Simulation summary

r2SCAN predicts that HfCu2Au2 [R-3m] has an interband contribution to ε2 at 3 eV of 13 and an interband contribution to ε2 at 5 eV of 11. r2SCAN+rVV10 predicts that KTlReBr6 [P-31c] has a mean K Bader volume of 22.4 Å^3, a mean Tl Bader volume of 33.7 Å^3, a mean Re Bader volume of 15.1 Å^3 and a mean Br Bader volume of 38.7 Å^3. r2SCAN+U shifted to the HSE06 gap predicts that Ba4Mn2O7 [Cmce] has a direct optical absorption onset E_onset at 1 μm⁻¹ of 3.20 eV, a calculated onset–gap separation (E_onset − E_gap) of 0.02 eV, a direct optical absorption onset E_onset at 10 μm⁻¹ of 3.29 eV, a direct contribution to the absorption coefficient at 589 nm of 0.00 per μm and an ideal PCE at 0.5 μm absorber thickness (direct transitions only) of 2.8 %. r2SCAN gives HfTi5Ru4 [P4/mmm] a real part of the relative permittivity at 633 nm of 16 and an optical dielectric constant (imaginary part, 633 nm) of 33. r2SCAN predicts that Ca3Ni2Zn3 [Pnma] has a plasma energy of 2.21 eV, a vF,rms of 2.87 ×10⁵ m/s, an interconnect figure of merit ρλ of 31.4 ×10⁻¹⁶ Ω m², a smallest principal plasma frequency of 1.88 eV, a largest intraband plasma frequency of 2.48 eV and a ρλ product along the best axis of 26.9 ×10⁻¹⁶ Ω m². r2SCAN predicts that FePd3Sb8 [R-3] has a Fermi-level density of states g(EF) in the presence of SOC of 0.28 per eV per atom. HSE06 predicts that CeBr3Cl [Imma] has a calculated Eg of 1.9 eV. r2SCAN+rVV10 gives Y4TeSe5 [C2/m] an occupied Se 4p band center relative to the valence band maximum of -1.90 eV.